We ran vdW-DF2 on MeNH2 adsorbed on bare W(110) (coverage 0.88 per nm², intact) and found that its shortest adsorbate–surface N–W distance is 2.38 Å.